DFT results

strontium manganese oxide Sr4Mn2O7 (No. 14) / r2SCAN+U / shear modulus μ 63.9 GPa / elastic modulus (E) 160 GPa / lateral contraction ratio ν 0.25 / crystallographic density D_x 5.16 g cm⁻³ / hydrostatic bulk modulus 105 GPa / universal anisotropy factor A_U 0.11
dichromium carbide (No. 60) / DFT (r2SCAN) / shear modulus μ 109 GPa / elastic modulus (E) 260 GPa / lateral contraction ratio ν 0.19 / crystallographic density D_x 6.08 g cm⁻³ / hydrostatic bulk modulus 140 GPa / universal anisotropy factor A_U 0.13
Zr-Ir-Al compound Zr2IrAl (No. 11) / DFT (r2SCAN) / shear modulus μ 44.3 GPa / elastic modulus (E) 119 GPa / lateral contraction ratio ν 0.35 / crystallographic density D_x 8.71 g cm⁻³ / hydrostatic bulk modulus 122 GPa / universal anisotropy factor A_U 4.3
V-Mn-Fe compound V3Mn2Fe (No. 123) / DFT (r2SCAN) / shear modulus μ 88.6 GPa / elastic modulus (E) 206 GPa / lateral contraction ratio ν 0.16 / crystallographic density D_x 6.65 g cm⁻³ / hydrostatic bulk modulus 102 GPa / universal anisotropy factor A_U 0.02
La2Pt2GeAs (No. 187) / DFT (r2SCAN) / shear modulus μ 37.7 GPa / elastic modulus (E) 101 GPa / lateral contraction ratio ν 0.34 / crystallographic density D_x 9.90 g cm⁻³ / hydrostatic bulk modulus 101 GPa / universal anisotropy factor A_U 0.27
V-Cu-Zn compound VCu2Zn3 (No. 123) / DFT (r2SCAN) / shear modulus μ 61.3 GPa / elastic modulus (E) 159 GPa / lateral contraction ratio ν 0.29 / crystallographic density D_x 8.01 g cm⁻³ / hydrostatic bulk modulus 128 GPa / universal anisotropy factor A_U 1.7
Er-V-Al compound ErV2Al20 (No. 227) / DFT (r2SCAN) / shear modulus μ 65.1 GPa / elastic modulus (E) 161 GPa / lateral contraction ratio ν 0.24 / crystallographic density D_x 3.62 g cm⁻³ / hydrostatic bulk modulus 102 GPa / universal anisotropy factor A_U 0.04
strontium zinc germanide Sr3Zn4Ge4 (No. 71) / DFT (r2SCAN) / shear modulus μ 41.7 GPa / elastic modulus (E) 101 GPa / lateral contraction ratio ν 0.21 / crystallographic density D_x 5.50 g cm⁻³ / hydrostatic bulk modulus 55.6 GPa / universal anisotropy factor A_U 0.24
CoAl3 (Pnma) / DFT (r2SCAN) / shear modulus μ 56.6 GPa / elastic modulus (E) 148 GPa / lateral contraction ratio ν 0.31 / crystallographic density D_x 4.14 g cm⁻³ / hydrostatic bulk modulus 123 GPa / universal anisotropy factor A_U 2.4
Zr3GeN (No. 63) / DFT (r2SCAN) / shear modulus μ 97.3 GPa / elastic modulus (E) 244 GPa / lateral contraction ratio ν 0.25 / crystallographic density D_x 7.09 g cm⁻³ / hydrostatic bulk modulus 165 GPa / universal anisotropy factor A_U 0.38
Ba-Zn compound BaZn2 (No. 15) / DFT (r2SCAN) / shear modulus μ 9.1 GPa / elastic modulus (E) 25.0 GPa / lateral contraction ratio ν 0.37 / crystallographic density D_x 5.76 g cm⁻³ / hydrostatic bulk modulus 31.0 GPa / universal anisotropy factor A_U 1.3
cubic cesium perchlorate / DFT (r2SCAN) / shear modulus μ 7.1 GPa / elastic modulus (E) 18.2 GPa / lateral contraction ratio ν 0.28 / crystallographic density D_x 3.14 g cm⁻³ / hydrostatic bulk modulus 13.6 GPa / universal anisotropy factor A_U 1.0; vs measured: CsClO4 (H0_2, Pnma): density 3.327 g/cm³; CsClO4 (Pnma): bulk modulus 15 GPa
cubic Rb3Bi (No. 225) / r2SCAN+rVV10 / shear modulus μ 6.5 GPa / elastic modulus (E) 16.6 GPa / lateral contraction ratio ν 0.28 / crystallographic density D_x 4.40 g cm⁻³ / hydrostatic bulk modulus 12.5 GPa / universal anisotropy factor A_U 4.7; vs measured: density 4.27 g/cm³ (cubic, X-ray density)
Ho-Mg-In compound HoMgIn (No. 189) / DFT (r2SCAN) / shear modulus μ 45.4 GPa / elastic modulus (E) 109 GPa / lateral contraction ratio ν 0.20 / crystallographic density D_x 6.75 g cm⁻³ / hydrostatic bulk modulus 59.7 GPa / universal anisotropy factor A_U 0.24
scandium ruthenium phosphide ScRuP (No. 189) / DFT (r2SCAN) / shear modulus μ 109 GPa / elastic modulus (E) 275 GPa / lateral contraction ratio ν 0.25 / crystallographic density D_x 6.58 g cm⁻³ / hydrostatic bulk modulus 186 GPa / universal anisotropy factor A_U 0.02
BaIrGa2 (Cmcm) / DFT (r2SCAN) / shear modulus μ 27.6 GPa / elastic modulus (E) 72.7 GPa / lateral contraction ratio ν 0.32 / crystallographic density D_x 8.35 g cm⁻³ / hydrostatic bulk modulus 63.4 GPa / universal anisotropy factor A_U 1.4